{"compound": "BiMg2P3Si2", "space_group": "C2", "method": "DFT (PBEsol)", "remark": "without LO-TO splitting", "maximum zone-center phonon frequency (no LO-TO splitting) [cm-1]": 466}
{"compound": "V3Ta2WC6", "space_group": "P4mm", "method": "DFT (PBEsol)", "remark": "without LO-TO splitting", "maximum zone-center phonon frequency (no LO-TO splitting) [cm-1]": 761}
{"compound": "AuBa2O4Sc", "space_group": "P4/mmm", "system": "on the lattice of Ba2ScAgO4", "method": "DFT (PBEsol)", "remark": "without LO-TO splitting", "maximum zone-center phonon frequency (no LO-TO splitting) [cm-1]": 670}
{"compound": "I6LiMg2Na", "space_group": "Cm", "method": "r2SCAN meta-GGA", "remark": "without LO-TO splitting", "maximum zone-center phonon frequency (no LO-TO splitting) [cm-1]": 286}
{"compound": "Al2Rh2Sn", "space_group": "P-3m1", "method": "DFT (PBEsol)", "remark": "without LO-TO splitting", "maximum zone-center phonon frequency (no LO-TO splitting) [cm-1]": 337}
{"compound": "CuGaMn", "space_group": "P63/mmc", "system": "+2.4% biaxial strain in the (11-20) plane, other dimensions held", "method": "r2SCAN meta-GGA", "remark": "without LO-TO splitting", "maximum zone-center phonon frequency (no LO-TO splitting) [cm-1]": 250}
{"compound": "Br6CaLi2Pb", "space_group": "R3", "method": "HSE06 hybrid DFT", "remark": "without LO-TO splitting", "maximum zone-center phonon frequency (no LO-TO splitting) [cm-1]": 227}
{"compound": "silicon tetrafluoride", "space_group": "I-43m", "system": "at 4 GPa", "method": "rVV10", "remark": "without LO-TO splitting", "maximum zone-center phonon frequency (no LO-TO splitting) [cm-1]": 929}
{"compound": "CdTiBr6", "space_group": "R-3", "method": "SevenNet-l3i5 (machine-learned potential)", "remark": "without LO-TO splitting", "maximum zone-center phonon frequency (no LO-TO splitting) [cm-1]": 207}
{"compound": "AgCu2Zn", "space_group": "P4/mmm", "system": "on the lattice of Pd2AgZn", "method": "MACE-MPA-0 (machine-learned potential)", "remark": "without LO-TO splitting", "maximum zone-center phonon frequency (no LO-TO splitting) [cm-1]": 151}
{"compound": "antimony(III) oxyfluoride", "space_group": "Pna21", "method": "HSE06+D3(BJ)", "remark": "without LO-TO splitting", "maximum zone-center phonon frequency (no LO-TO splitting) [cm-1]": 741}
{"compound": "AsNbS", "space_group": "Immm", "method": "HSE06 hybrid DFT", "remark": "without LO-TO splitting", "maximum zone-center phonon frequency (no LO-TO splitting) [cm-1]": 325}
{"compound": "NaBeP", "space_group": "P-6m2", "method": "DFT (PBEsol)", "remark": "without LO-TO splitting", "maximum zone-center phonon frequency (no LO-TO splitting) [cm-1]": 662}
{"compound": "lead(II) oxide", "space_group": "Pnma", "method": "rev-vdW-DF2", "remark": "without LO-TO splitting", "maximum zone-center phonon frequency (no LO-TO splitting) [cm-1]": 507}
{"compound": "Ag3K2NaSb2", "space_group": "R-3m", "method": "r2SCAN meta-GGA", "remark": "without LO-TO splitting", "maximum zone-center phonon frequency (no LO-TO splitting) [cm-1]": 200}
{"compound": "MoReS3Te", "space_group": "P3m1", "method": "r2SCAN+D3(BJ)", "remark": "without LO-TO splitting", "maximum zone-center phonon frequency (no LO-TO splitting) [cm-1]": 461}
{"compound": "Co2GaY3", "space_group": "P4/mmm", "method": "r2SCAN meta-GGA", "remark": "without LO-TO splitting", "maximum zone-center phonon frequency (no LO-TO splitting) [cm-1]": 188}
{"compound": "Ba3NSn", "space_group": "Pm-3m", "method": "PET-OMAD-S (machine-learned potential)", "remark": "without LO-TO splitting", "maximum zone-center phonon frequency (no LO-TO splitting) [cm-1]": 104}
{"compound": "InSi2SrZn", "space_group": "Imm2", "method": "PET-OMAD-S (machine-learned potential)", "remark": "without LO-TO splitting", "maximum zone-center phonon frequency (no LO-TO splitting) [cm-1]": 329}
{"compound": "Pd3Pt4Si", "space_group": "I4/mmm", "system": "+2.25% shear strain between [110] and [001]", "method": "DFT (PBEsol)", "remark": "without LO-TO splitting", "maximum zone-center phonon frequency (no LO-TO splitting) [cm-1]": 256}
{"compound": "SrPd2Pt2Ag", "space_group": "Imm2", "method": "DFT (PBEsol)", "remark": "without LO-TO splitting", "maximum zone-center phonon frequency (no LO-TO splitting) [cm-1]": 257}
{"compound": "Ti2Pd3", "space_group": "C2/m", "method": "HSE06 hybrid DFT", "remark": "doubtful: it relaxed to a cell whose proportions differ from the given one's by over 8%; without LO-TO splitting", "maximum zone-center phonon frequency (no LO-TO splitting) [cm-1]": 283}
{"compound": "calcium indate", "space_group": "Fd-3m", "method": "PET-MAD-S 1.6 (machine-learned potential)", "remark": "without LO-TO splitting", "maximum zone-center phonon frequency (no LO-TO splitting) [cm-1]": 601}
{"compound": "SnCdS2", "space_group": "P3m1", "system": "on the lattice of SnHgS2", "method": "DFT (PBEsol)", "remark": "without LO-TO splitting", "maximum zone-center phonon frequency (no LO-TO splitting) [cm-1]": 328}